DFT results

LaRh₄Ge₆ [I-42m, No. 121]; r²SCAN; principal EFG component Vzz at the La site 16.5 ×10²¹ V/m²; ηQ(La) 0.00; abs(CQ) for La 82.1 MHz; highest zero-field quadrupole resonance frequency of the La nuclei 17.6 MHz; principal EFG component Vzz at the Rh site -4.00 ×10²¹ V/m²; ηQ(Rh) 0.73
LiBa₂PuO₆ [Fm-3m, No. 225]; r2SCAN shifted to the HSE06 gap; photon energy at which the direct absorption coefficient reaches 10 μm⁻¹ 3.46 eV; direct optical absorption coefficient α at λ = 589 nm 0.00 per μm; limiting efficiency of a 0.5-micrometre-thick solar cell based on the direct absorption spectrum 2.0 %
Cu₆IrO₈Cl [Fm-3m, No. 225]; r²SCAN; cohesion energy calculated with SO coupling 4.16 eV/atom
NdCr2B6 [Immm]; r²SCAN; principal EFG component Vzz at the Cr site 3.65 ×10²¹ V/m²; ηQ(Cr) 0.47; abs(CQ) for Cr 13.3 MHz; highest zero-field quadrupole resonance frequency of the Cr nuclei 6.86 MHz
FeSbTe [P2₁/c, No. 14], 121Sb Mössbauer parameters; r²SCAN; antimony isomer shift referenced to InSb -0.62 mm/s; eQV_zz(Sb) -12.61 mm/s; principal EFG component Vzz at the Sb site 28.8 ×10²¹ V/m²; ηQ(Sb) 0.59
K2NiPuO6 [I4/mmm]; r2SCAN+U; absolute local spin moment on Ni including SOC 1.16 μ_B; absolute local spin moment on Pu including SOC 1.12 μ_B; total spin moment (SOC included) 2.01 μB per formula unit
CsK₂ZnF₆ [P2₁/c, No. 14]; r²SCAN; magnetization M 0.10 Bohr magnetons per atom
Sr₃Ag₄In₄ [Immm, No. 71]; r²SCAN; cell volume per atom 27.4 Å³/atom
YHSe [P-6m2]; r²SCAN; rate of change of the band gap with pressure 0.5 meV/GPa; calculated ∂Eg/∂(ln V) -0.05 eV; calculated direct-gap volume deformation potential aV 0.11 eV; bulk modulus −V(∂P/∂V) 87.3 GPa
PdPtSe₂ [P-4m2, No. 115]; r²SCAN; absorptance averaged over the solar spectrum in the opaque limit 58 %; luminous transmittance T_lum for a 10 nm thin film 27 %; hyperbolic window width 0.00 eV; average imaginary part of the interband relative permittivity (800–2500 nm) 4.7
Sc₈CP₃Se₄ [R-3m, No. 166]; r²SCAN; average imaginary part of the interband relative permittivity (800–2500 nm) 3.1
CaCu₂BS₄ [I-42m, No. 121]; r²SCAN; ρλ along the worst axis 28.4 ×10⁻¹⁶ Ω m²
ordered Cd₀.₈₇₅Zn₀.₁₂₅Te [F-43m, No. 216]; r2SCAN with spin–orbit coupling; valence-band spin-splitting energy 0.00 meV; magnitude of the conduction-band spin splitting 0.00 meV
Fe₅Pd [Cmmm, No. 65]; r2SCAN with spin–orbit coupling; magneto-crystalline anisotropy energy density K_MCA 0.22 MJ/m³; MAE 0.021 meV per magnetic atom; anisotropy field 0.25 T; hardness parameter κ 0.23; theoretical maximum energy product 391 kJ/m³; magnetic polarization J (spin only) 2.25 T
C₂H₄CdCl₂N₄ [P2₁/c, No. 14]; r2SCAN+rVV10; occupation n_4d per Cd atom 10; normalized first moment of the occupied Cd 4d projected density of states about the VBM -6.56 eV; occupation n_2p per C atom 2.0; normalized first moment of the occupied C 2p projected density of states about the VBM -5.45 eV; occupation n_2p per N atom 4.0; normalized first moment of the occupied N 2p projected density of states about the VBM -4.41 eV
Cs3Ta2OCl10 [I4/mmm]; r2SCAN+rVV10; energy above hull (E_hull) 1 meV/atom; cohesive energy 4.31 eV/atom; volumetric mass density 3.88 g/cm^3; ΔHf (incl. SOC) -2.124 eV/atom